Calculated properties

crystal	case	method	remark	result
InGaZnO4 (R3m) with Ge on 25% of the Ga sites (3.1×10²¹ cm⁻³)	crystal with Ga and Zn in separate layers, periodic array of neutral dopants, at the undoped r2SCAN lattice, no spin-orbit coupling	TASK on r²SCAN geometries	not checked against measurements	Fermi level relative to the conduction band minimum in the rigid-band model of the undoped host with the same number of electrons 1.899 eV; Fermi-level DOS of the undoped crystal in the rigid-band approximation (RBA) at the same electron density n 3.3e+21 per eV per cm³
P-4m2 Si3Ge containing P_Ge substitutional defects at 2.5×10²⁰ cm⁻³ (2.08% of all Ge sites)	ordered alloy, periodically repeated neutral dopants, lattice constants fixed at the undoped r2SCAN values, no SOC	TASK on r²SCAN geometries	not checked against measurements; the sampled k-points may miss some valleys	EF relative to the CB edge 0.294 eV
Si (Fd-3m) with Bi on 3.12% of the Si sites (1.5×10²¹ cm⁻³)	periodic array of neutral dopants, at the undoped r2SCAN lattice, no spin-orbit coupling	TASK on r²SCAN geometries	not checked against measurements	EF − EC (undoped host with the same number of electrons in jellium) 0.366 eV
SiGe (F-43m) with P on 3.7% of the Ge sites (8.7×10²⁰ cm⁻³)	ordered alloy, periodic array of neutral dopants, at the undoped r2SCAN lattice, no spin-orbit coupling	HSE06 on r²SCAN geometries	not checked against measurements; the Fermi level is uncertain	EF relative to the CB edge 0.259 eV
F-43m InP host with selenium incorporated at 3.12% of the phosphorus lattice positions (6.1×10²⁰ cm⁻³)	neutral dopants in a periodic supercell, lattice constants fixed at the undoped r2SCAN+rVV10 values, without SOC	r2SCAN	not checked against measurements; the sampled k-points may miss some valleys	EF relative to the CB edge 0.939 eV
Ge (Fd-3m) with Sb on 1.85% of the Ge sites (8.1×10²⁰ cm⁻³)	periodic array of neutral dopants, at the undoped r2SCAN lattice, no spin-orbit coupling, conduction band edge taken at L	TASK on r²SCAN geometries	not checked against measurements; the sampled k-points may miss some valleys	EF relative to the CB edge 0.443 eV
ZnO (P63mc) with Al on 2.78% of the Zn sites (1.2×10²¹ cm⁻³)	periodic array of neutral dopants, at the undoped r2SCAN lattice, no spin-orbit coupling	LAK on r²SCAN geometries	not checked against measurements	Fermi level relative to the conduction band minimum in the rigid-band model of the undoped host with the same number of electrons 1.181 eV; Fermi-level DOS of the undoped crystal in the rigid-band approximation (RBA) at the same electron density n 2e+21 per eV per cm³
heavily S-doped GaN (P6₃mc) at a doping level of 6.1×10²⁰ cm⁻³ (1.39% of N replaced)	neutral dopants in a periodic supercell, undoped r2SCAN lattice parameters, without SOC	TASK on r²SCAN geometries	not checked against measurements	EF relative to the CB edge 0.936 eV